Task: estimate the the Bethe-Salpeter equation (on r2SCAN's bands) result for Rb$_2$SeCl$_6$ (Fm$\bar{3}$m).
Answer: total oscillator strength f$_{tot}$ of the first bright exciton 1.95 per nm³, energy of the lowest singlet exciton relative to the lowest triplet 996.1 meV, oscillator strength of the first bright exciton along its strongest polarization direction 2.0 per nm³, S$_1$ exciton binding energy (BSE) 0.831 eV and energy of the first bright exciton relative to the lowest singlet 100 meV

Task: estimate the the Bethe-Salpeter equation (on r2SCAN's bands) result for MgSeO$_4$ (Cmcm).
Answer: total oscillator strength f$_{tot}$ of the first bright exciton 0.12 per nm³, energy of the lowest singlet exciton relative to the lowest triplet 489.7 meV, oscillator strength of the first bright exciton along its strongest polarization direction 0.4 per nm³, S$_1$ exciton binding energy (BSE) 1.429 eV and E(first bright exciton) − E(S$_1$) 73 meV

Task: estimate the the Bethe-Salpeter equation (on r2SCAN's bands) result for LiC5O4N2H3·H2O (P1).
Answer: total oscillator strength f$_{tot}$ of the first bright exciton 0.95 per nm³, energy of the lowest singlet exciton relative to the lowest triplet 901.3 meV, oscillator strength of the first bright exciton along its strongest polarization direction 2.8 per nm³, S$_1$ exciton binding energy (BSE) 2.269 eV and energy of the first bright exciton relative to the lowest singlet 593 meV

Q: What does the Bethe-Salpeter equation (on r2SCAN's bands) give for KH$_4$ClF$_4$ (I4$_1$/a)?
A: The total oscillator strength f$_{tot}$ of the first bright exciton is 1.09 per nm³, the energy of the lowest singlet exciton relative to the lowest triplet is 306.6 meV, the oscillator strength of the first bright exciton along its strongest polarization direction is 3.3 per nm³, the S$_1$ exciton binding energy (BSE) is 2.071 eV, the E(first bright exciton) − E(S$_1$) is 0.000 meV and the offset above S$_1$ of the lowest singlet exciton that is not optically dark is 0.000 meV.

Task: estimate the the Bethe-Salpeter equation (on r2SCAN's bands) result for BaSrCaMoO6 (F-43m).
Answer: total oscillator strength f$_{tot}$ of the first bright exciton 1.41 per nm³, energy of the lowest singlet exciton relative to the lowest triplet 322.7 meV, S$_1$ exciton binding energy (BSE) 1.026 eV and E(first bright exciton) − E(S$_1$) 592 meV

Q: What does the Bethe-Salpeter equation (on r2SCAN's bands) give for Rb$_2$KScBr$_6$ (Fm$\bar{3}$m)?
A: The total oscillator strength f$_{tot}$ of the first bright exciton is 1.30 per nm³, the energy of the lowest singlet exciton relative to the lowest triplet is 106.6 meV, the oscillator strength of the first bright exciton along its strongest polarization direction is 1.3 per nm³, the S$_1$ exciton binding energy (BSE) is 1.794 eV, the E(first bright exciton) − E(S$_1$) is 442 meV and the offset above S$_1$ of the lowest singlet exciton that is not optically dark is 442 meV.

Q: What does the Bethe-Salpeter equation (on r2SCAN's bands) give for ordered Cs$_{0.5}$Rb$_{0.5}$Cl (Pmma)?
A: The total oscillator strength f$_{tot}$ of the first bright exciton is 2.47 per nm³, the energy of the lowest singlet exciton relative to the lowest triplet is 143.1 meV, the oscillator strength of the first bright exciton along its strongest polarization direction is 7.4 per nm³, the S$_1$ exciton binding energy (BSE) is 0.932 eV, the E(first bright exciton) − E(S$_1$) is 42 meV and the offset above S$_1$ of the lowest singlet exciton that is not optically dark is 42 meV.

Task: estimate the the Bethe-Salpeter equation (on r2SCAN's bands) result for YBr$_3$ (R$\bar{3}$).
Answer: total oscillator strength f$_{tot}$ of the first bright exciton 0.80 per nm³, energy of the lowest singlet exciton relative to the lowest triplet 77.1 meV, oscillator strength of the first bright exciton along its strongest polarization direction 1.2 per nm³, S$_1$ exciton binding energy (BSE) 1.211 eV and E(first bright exciton) − E(S$_1$) 219 meV

Q: What does the Bethe-Salpeter equation (on r2SCAN's bands) give for cesium hexachlorocerate(IV) (Cs2CeCl6) (P-3m1)?
A: The total oscillator strength f$_{tot}$ of the first bright exciton is 0.14 per nm³, the energy of the lowest singlet exciton relative to the lowest triplet is 2.6 meV, the S$_1$ exciton binding energy (BSE) is 1.884 eV and the E(first bright exciton) − E(S$_1$) is 314 meV.

Task: estimate the the Bethe-Salpeter equation (on r2SCAN's bands) result for RbNaTiSe$_3$ (C2/c).
Answer: total oscillator strength f$_{tot}$ of the first bright exciton 0.59 per nm³, oscillator strength of the first bright exciton along its strongest polarization direction 1.8 per nm³, S$_1$ exciton binding energy (BSE) 0.381 eV, E(first bright exciton) − E(S$_1$) 0.000 meV and offset above S$_1$ of the lowest singlet exciton that is not optically dark 0.000 meV

Q: What does the Bethe-Salpeter equation (on r2SCAN's bands) give for Sr(OH)F (Pmn2$_1$)?
A: The total oscillator strength f$_{tot}$ of the first bright exciton is 1.83 per nm³, the energy of the lowest singlet exciton relative to the lowest triplet is 218.3 meV, the S$_1$ exciton binding energy (BSE) is 1.323 eV and the E(first bright exciton) − E(S$_1$) is 0.000 meV.

Task: estimate the the Bethe-Salpeter equation (on r2SCAN's bands) result for SiB$_3$N$_3$H$_4$ (Pmn2$_1$).
Answer: total oscillator strength f$_{tot}$ of the first bright exciton 5.70 per nm³, energy of the lowest singlet exciton relative to the lowest triplet 104.2 meV, oscillator strength of the first bright exciton along its strongest polarization direction 17.1 per nm³, S$_1$ exciton binding energy (BSE) 0.965 eV, E(first bright exciton) − E(S$_1$) 0.000 meV and offset above S$_1$ of the lowest singlet exciton that is not optically dark 0.000 meV